Simulation summary

According to r²SCAN, rhombohedral Al3Ga3ScSb7 [R3m, no. 160] has a computed band-gap energy of 0.71 eV. According to SCAN0, tetragonal Cu2Sb2O2SSe [P4mm, no. 99] has a computed band-gap energy of 1.66 eV. According to AM05, tetragonal NiLaMg2Ba [P4/mmm, no. 123] has a computed band-gap energy of 0.00 eV. According to optB88-vdW, cubic ordered CuI0.75Cl0.25 [P-43m, no. 215] (-1.5% biaxial strain in the (001) plane) has a computed band-gap energy of 0.97 eV. According to HSEsol, TiRhPtZn [I-4m2] has a computed band-gap energy of 0.00 eV. According to HISS, tetragonal Hg3NiTi8 [P4/mmm, no. 123] (on the lattice of Ti8NiZn3) has a computed band-gap energy of 0.00 eV. At the PBEsol level, rhombohedral PbGe3S2Te2 [R-3m, no. 166] shows a computed band-gap energy of 0.24 eV. At the r2SCAN+rVV10 level, tetragonal Cr2V5Ti [I4/mmm, no. 139] shows a computed band-gap energy of 0.00 eV.